r²SCAN with semicore states predicts that an In atom (bonded to 6 O at 2.12 to 2.37 Å) in amorphous In-Zn oxide (In:Zn = 2:1) (defect-free, quenched sample 4) (remark: such values missed their lab check, which had only other elements; a learned potential made the glass) has a ¹¹⁵In C_Q of 260 MHz.
r²SCAN with semicore states predicts that an In atom (bonded to 6 O at 2.11 to 2.45 Å) in amorphous In-Ga-O with In:Ga = 3:1 (defect-free, quenched sample 6) (remark: such values missed their lab check, which had only other elements; a learned potential made the glass) has a ¹¹⁵In C_Q of 210 MHz.
HSE06 on r²SCAN geometries gives an In atom (neighbours O at 1.99, 2.06, 2.09, 2.22 and 2.52 Å; nearest metal Ga at 2.99 Å; 2.46 Å from the defect) at an O vacancy (charge +2; the missing O was bonded to 4 In; nearest metals In at 2.3 Å, In at 2.4 Å, In at 2.5 Å, In at 2.8 Å and In at 3.0 Å) in amorphous In-Ga-O with In:Ga = 2:1 (remark: such values missed their lab check, which had only other elements; a learned potential made the glass) a ¹¹⁵In C_Q of -380 MHz and an EFG tensor asymmetry of 0.48.
HSE06 on r²SCAN geometries predicts that an In atom (bonded to 6 O; 3.46 Å from the defect) at an O vacancy holding one H (charge +1; as H on metal; the missing O was bonded to 4 In; nearest metals In at 2.0 Å, In at 2.3 Å, In at 2.5 Å, In at 2.9 Å and Zn at 3.4 Å) in amorphous In-Zn-O with In:Zn = 5:1 (remark: such values missed their lab check, which had only other elements; a learned potential made the glass) has a ¹¹⁵In C_Q of -141 MHz.